1. rutile TiO2, substitutional osmium on the titanium site, charge +3, spin 1/2, about D2h symmetry, nucleus: Ti with 6 O at 1.85 to 2.07 Å, 3.07 Å from the atom with the most spin, mean of 2 alike: HSE06 (remark: hardly checked against measurements for such a metal) ⁴⁷Ti isotropic hyperfine coupling constant -12.3 MHz, ⁴⁷Ti anisotropic hyperfine coupling b (A∥ = a + 2b) -1.62 MHz
2. quartz (SiO2) [P3_221], magnesium-magnesium pair (Mg_{Si}–Mg_{Si}), in its lowest form at each charge: HSE06 (remark: not checked against measurements) E(0/−1) - E_VBM 2.94 eV